Task: estimate the r2SCAN result for V6InSn (Pmma).
Answer: largest site-resolved magnetic moment 1.64 μ_B, volume magnetization μ_0M 0.00 T and Fermi-level spin polarization magnitude 0.00 %

Task: estimate the r2SCAN result for PtSr3Te4 (Pmn21, no. 31).
Answer: volume per atom 34 A^3/atom

Task: estimate the r2SCAN result for HfO2 (P21/m, no. 11).
Answer: net magnetic moment μ 0.0 μ_B/atom

Q: What does r2SCAN give for the (112) surface of D022 VPd3 (I4/mmm)?
A: The E_surf is 1.7 J m⁻².

Q: What does r2SCAN give for Fe2Co3Sn (P4/nmm)?
A: The bulk modulus B is 188 GPa.

Q: What does r2SCAN give for Sr3BiO5 (P1)?
A: The formation energy is -2.3 eV/atom.

Q: What does r2SCAN give for ScLaSr2O5 (P21212, no. 18)?
A: The ρ is 5.23 g/cc, the energy relative to the most stable decomposition products is 41 meV/atom and the cohesive energy is 6.27 eV/atom.

Q: What does r2SCAN give for Ta3CN (P3m1, no. 156)?
A: The ρ is 15.03 g/cc, the cohesive energy is 8.09 eV/atom and the DOS(E_F) is 0.139 per eV per atom.

Task: estimate the r2SCAN result for TiY2N2 (Cmm2, no. 35).
Answer: ρ 5.41 g/cc, energy relative to the most stable decomposition products 30 meV/atom, cohesive energy 6.08 eV/atom and DOS(E_F) 0.29 per eV per atom

Q: What does r²SCAN+U give for PdCoMgO3 (R3m, no. 160)?
A: The net magnetic moment μ is 0.0 μ_B/atom.

Q: What does r2SCAN give for In2CuSi2N5 (P21, no. 4)?
A: The ρ is 5.94 g/cc, the energy relative to the most stable decomposition products is 82 meV/atom and the cohesive energy is 4.75 eV/atom.

Task: estimate the r²SCAN+rVV10 result for NiBi6Ca5O12Cl6 (Amm2, no. 38).
Answer: net magnetic moment μ 0.0 μ_B/atom

Task: estimate the r²SCAN+U+rVV10 result for Mn2SnSiO6 (P-1).
Answer: largest site-resolved magnetic moment 4.23 μ_B, volume magnetization μ_0M 0.00 T and energy of the lowest non-ferromagnetic order relative to the ferromagnetic state -21 meV per magnetic atom

Task: estimate the r²SCAN+rVV10 result for ScTeI7 (C2/m, no. 12).
Answer: ρ 4.86 g/cc, energy relative to the most stable decomposition products 7 meV/atom and cohesive energy 2.58 eV/atom

Task: estimate the r2SCAN result for Tl2Se2O7 (P1, no. 1).
Answer: shear elastic modulus 8 GPa and elastic modulus 20 GPa

Task: estimate the r2SCAN result for Fe6La4O15 (Cm, no. 8).
Answer: net magnetic moment μ 0.0 μ_B/atom